First-principles data

CoAuInBi in Pmn2₁, sheared by +4.5% between the [001] and [010] axes | DFT-r2SCAN | mean distance to the closest neighbouring atom: 2.647 Å | shortest Au nearest-neighbour distance: 2.718 Å | longest Au–neighbour distance in the first coordination sphere: 3.524 Å